Y5Al3C4 (P4/mbm), r2SCAN structure | r2SCAN + SOC + Boltzmann transport with a constant mean free path (remark: the same calculation in r2SCAN missed its lab check) | apparent carrier conc. n_Hall at 295 K (from magnitude of avg. RH): 0.815 ×10²² cm⁻³ | Hall-effect mobility at 295 K per nm of carrier mean free path: 2.39 cm²/(V s)
In-Ga-Zn oxide (amorphous, 1:2:1 metal atomic ratio), O atom (bonded to 1 In and 3 Ga; to 2 In and 2 Ga without the defect; 2.14 Å from the defect) at an O vacancy (charge +2; the missing O was bonded to 1 In and 2 Ga; nearest metals In at 1.8 Å, Ga at 1.9 Å, Ga at 2.2 Å, Ga at 3.5 Å and Zn at 3.7 Å) | HSE06 on r2SCAN geometries (remark: such values missed their lab check; a learned potential made the glass; includes a lasting rearrangement of the glass) | NQCC C_Q for ¹⁷O: 3.23 MHz
the gas-phase dissociative ionization e⁻ + EtCHO → CH2CHO + CH3⁺ + 2 e⁻, parent molecule: propanal | ωB97M-V//ωB97X-D3(BJ) | thermodynamic threshold energy at 0 K: 13.28 eV
amorphous In-Ga-Zn oxide (In:Ga:Zn = 3:1:2), 12 Ga atoms, defect-free, quenched sample 3 | HSE06 on r2SCAN geometries (remark: such values missed their lab check; a learned potential made the glass) | mean absolute ⁷¹Ga NQCC (C_Q) over all Ga nuclei: 13.0 MHz | mean abs(C_Q) of ⁷¹Ga (10 sites, Ga–O CN = 4): 13.1 MHz
amorphous TaN with one added Nb atom, starting positions at the largest voids, after relaxation, mean over sites | PBEsol on r2SCAN geometries (remark: not checked against measurements; a learned potential made the glass) | solution energy with bulk niobium as the reference state: -0.19 eV
N on O's site in a stack of monoclinic HfO2(010) between W(110) electrodes with 5.6 more O per nm², 1.7 Å from the electrode's outer plane at interface 1, at a site bonded to 2 Hf + 2 W, 9.4×10¹³ per cm² | r2SCAN (remark: one site in one model) | electron transfer to the electrode from the defect (QTAIM/Bader), number of electrons: -0.30 | N–W bond length, the shortest bond of the N atom: 2.03 Å | Bader effective charge of the N atom (negative = electrons gained): -1.60 e
CaTiO3 perovskite (2 Nb_Ti + 1 Ca vacancy per 8 f.u.), lowest-energy config. found, stress = 0, SG P1, pseudocubic a ≤ b ≤ c | r2SCAN+rVV10 (remark: not checked against measurements; the cell is polar, so this may be a frozen ferroelectric's response; includes local shifts around the defects) | P_ion (formal charges): 14.6 μC/cm²
bare Mo(110), reaction Mo(NtBu)2(NMe2)2 → Mo(NtBu)(NMe2)2* + NtBu* (Mo(NtBu)2(NMe2)2 = bis(tert-butylimido)bis(dimethylamido)molybdenum) at a full inhibitor layer of butanethiol (bound by BuSH → C4H9S* + ½ H2; 5.9 per nm²), less one molecule per cell,, 1.54 nm² cell, gas at 10 Pa | transition-state theory on optB88-vdW//r2SCAN+rVV10 (remark: not checked against measurements; a surface atom is drawn up, over an unknown barrier; from a constrained structure, not a true saddle; its electronic state is in doubt; the final products' energy is unknown; with estimated vibrations) | log10 of net reaction events per site per second at 150 °C, disregarding competing reactions: -69.7 | log10 of net reaction events per site per second at 250 °C, disregarding competing reactions: -57.6 | log10 of net reaction events per site per second at 350 °C, disregarding competing reactions: -49.4
H-covered Ru(0001) (θ = 1 ML, fcc sites), Al atom (in C4H10AlO; bonded to O and C, and to 2 Ru of the surface) of reacted AlMe2(OiPr) (split into C4H10AlO (on Ru) and CH4 (with H from the slab, with no bond to the surface)), surface coverage 0.99 nm⁻² | RPBE ΔSCF on r2SCAN+rVV10 geometries (remark: not checked against measurements; other products may be lower) | core-level Al 2p3/2 binding-energy shift (relative to Al bonded to O and 2 C in gaseous AlMe2(OiPr), after adding the adsorbate-free surface's work function): -1.94 eV
a free-standing (-101) film of 8 cation layers cut from monoclinic (P21/c) Hf0.5Zr0.5O2, Hf and Zr in alternate planes, bare | r2SCAN+rVV10 (remark: not checked against measurements) | mean Bader charge of the cations in cation layer 1, counted inward from the surface and averaged over the two faces: 2.58 e | mean Bader charge of the cations in cation layer 2, counted inward from the surface and averaged over the two faces: 2.65 e | mean Bader charge of the cations in cation layer 3, counted inward from the surface and averaged over the two faces: 2.66 e | mean Bader charge of the cations in cation layer 4, counted inward from the surface and averaged over the two faces: 2.67 e
SnF4(001), reaction Sn(py)2* + 4 F* → Sn vacancy + SnF4(py)2(g) (py = pyridine) at a top Sn atom (originally bonded to 6 F), 1.65 nm² cell | ωB97M-V//r2SCAN+rVV10 (remark: not checked against measurements; a state may be metastable) | energy to desorb the etch product: 4.31 eV
reaction of adsorbed MoNF3 with adsorbed H to produce adsorbed MoNF2 and HF on the Mo/N-terminated (001) surface of β-Mo2N | rev-vdW-DF2 (remark: this method puts whole depositions too far uphill) | ΔE_rxn (species adsorbed separately): 1.92 eV